Simulation summary

band alignment in G0W0 (on r²SCAN's bands) run on ordered SrSmGa0.75Al0.25O4 (01-1) surface (#1) (remark: about 0.7 eV less on a face of like energy; 4f levels left out) finished: barrier for electrons from CdTe by G0W0 at the most stable face = 3.51 eV